{"compound": "the gas-phase reaction La(Me-amd)3 + H2O → La(OH)(Me-amd)2 + HMe-amd", "system": "Me-amd: N,N'-dimethylacetamidinato", "method": "ωB97M-V//PBE0-D3(BJ)", "remark": "not checked against measurements; the saddle lies below the separated products; the reactants first form a complex; the barrier from the reactants' complex may be much higher", "one-step enthalpic barrier at 298 K, measured from the isolated reactants [kJ/mol]": -67.0, "Δ‡G (one step, 298 K, 1 bar, from separated reactants) [kJ/mol]": -9, "Δ‡G (one step, 500 K, 1 bar, from separated reactants) [kJ/mol]": 30, "Δ‡G (one step, 700 K, 1 bar, from separated reactants) [kJ/mol]": 69}
{"compound": "non-polar orthorhombic (Pbcn) HfO2 with La on 12.5% of the cation sites and compensating vacancies on 3.12% of the O sites", "system": "stress-free, one quasi-random Hf28La4O62 cell", "method": "r2SCAN", "remark": "not checked against measurements", "short lattice constant of the pseudocubic cell [Å]": 5.010, "intermediate pseudocubic lattice parameter [Å]": 5.247, "largest of the three pseudocubic cell lengths [Å]": 5.668}
{"compound": "interstitial molecular O2 in amorphous indium zinc oxide (In:Zn = 1:3)", "system": "site bordering a void, geometry at charge 0: spin-triplet O2, one O without metal bonds, the other with d(O–Zn) = 2.27 Å", "method": "r2SCAN", "remark": "a learned potential made the glass; not checked against measurements, and a related check on crystals missed; one site in one model; includes a lasting rearrangement of the glass", "(0/2-) defect level below the bottom of the conduction band [eV]": 0.30, "(-/2-) defect level below the bottom of the conduction band [eV]": 0.02}
{"compound": "bare Ru(0001) surface", "system": "RuO4 adsorbed on a full inhibitor layer of 1,2,4-triazole (bound by triazole → C2H3N3*; 3.8 per nm²), less one molecule per cell,, at a gas pressure of 10 Pa, in a 1.57 nm² simulation cell", "method": "transition-state theory on rev-vdW-DF2//r²SCAN+rVV10", "remark": "not checked against measurements; with estimated vibrations", "log10 of the equilibrium fractional coverage of the molecular (non-dissociated) precursor state at 250 °C, ignoring its reactions": 0.0}
{"compound": "gaseous CuCp(NCMe)", "system": "name: (acetonitrile)(cyclopentadienyl)copper", "method": "ωB97M-V//ωB97X-D3(BJ)", "N(2p) character of the attached electron's orbital in the anion's rearranged structure [%]": 36, "C(2p) character of the attached electron's orbital in the anion's rearranged structure [%]": 30, "C(2s) character of the attached electron's orbital in the anion's rearranged structure [%]": 12, "H(1s) character of the attached electron's orbital in the anion's rearranged structure [%]": 5, "share of the molecular orbital holding the rearranged anion's excess electron that falls outside the free atoms' occupied shells [%]": 11, "RMS radius of the excess-electron orbital in the rearranged anion [Å]": 2.1}
{"compound": "a free-standing (210) film of 16 cation layers cut from rock salt (Fm-3m) MgO", "system": "bare", "method": "one-shot HSE06 on r²SCAN+rVV10 orbitals and geometries", "remark": "not checked against measurements", "surface energy per unit area (mean of both faces) [J/m^2]": 1.74, "energy relative to the bulk rock salt (Fm-3m) phase [meV per cation]": 265.8}
{"compound": "hydroxylated α-Al2O3(0001) (15.3 μ-OH nm⁻²) after Br-for-OH substitution at 0.7 nm⁻²", "system": "reaction OH(surface) + HBr(g) → Br(surface) + H2O(g), in-plane supercell area: 1.37 nm2", "method": "HSE06//r²SCAN+rVV10", "remark": "not checked against measurements", "mean reaction energy between zero coverage and this coverage [eV]": 0.29}
{"compound": "Mg-Si co-doped wurtzite AlN with 16.7% Mg and 16.7% Si on the cation sites", "system": "(0001) film, biaxial strain ε = +2%, one quasi-random cation arrangement in an Al32Mg8Si8N48 cell", "method": "r²SCAN+rVV10", "remark": "not checked against measurements", "longitudinal wave velocity along the c axis at constant electric displacement [km s⁻¹]": 10.29}
{"compound": "the gas-phase dissociation SiOCl2 → SiOCl + Cl", "method": "ωB97M-V//ωB97X-D3(BJ)", "remark": "not checked against measurements", "dissociation energy at 0 K [eV]": 4.35}
{"compound": "amorphous In-Ga mixed oxide with a molar In-to-Ga ratio of 1:1", "system": "O atom (neighbours Ga at 1.88 Å (which has 4 O), Ga at 2.05 Å (5 O), In at 2.27 Å (6 O), In at 2.44 Å (6 O); 3.56 Å from the defect) at interstitial H (charge -1; as H on metal; nearest metals In at 1.9 Å, In at 2.0 Å, Ga at 2.6 Å, In at 2.9 Å and Ga at 3.4 Å)", "method": "HSE06 on r²SCAN geometries", "remark": "such values missed their lab check; a learned potential made the glass; usually not the lowest form at this charge; includes a lasting rearrangement of the glass; the sign means little, as η is near 1", "¹⁷O quadrupole coupling constant (C_Q) [MHz]": -3.89, "EFG asymmetry parameter η": 0.92}
{"compound": "free-standing (101) slab of tetragonal (P42/nmc) HfO2 with 5 cation layers", "system": "Miller indices refer to a 3.6 × 3.6 × 5.2 Å cell, 1×2 supercell, clean surfaces", "method": "r²SCAN+rVV10", "remark": "not checked against measurements; it may have no barrier to the lower form; only metastable", "average nearest-neighbour bond length in cation plane 1 counted inwards from the surface (mean of upper and lower faces) [Å]": 2.126, "average nearest-neighbour bond length in cation plane 2 counted inwards from the surface (mean of upper and lower faces) [Å]": 2.141, "average nearest-neighbour bond length in cation plane 3 counted inwards from the surface (mean of upper and lower faces) [Å]": 2.144}
{"compound": "bare Co(0001)", "system": "surface Co atom (bonded to 9 Co, and to O of the adsorbate; 0.1 Å above the adsorbate-free surface's top heavy atom; one of 3 alike) beside reacted MoO2Cl2 (split into ClMoO2 (on Co) and Cl (on Co)), coverage 1.19 per nm²", "method": "PBEsol ΔSCF on r²SCAN+rVV10 geometries", "remark": "its lab check passed, but had no case like this; other products may be lower; about the mean of a spin-split line", "cobalt 2p3/2 core-electron binding energy shift (ΔCEBE) from the same level in the substrate [eV]": -0.24}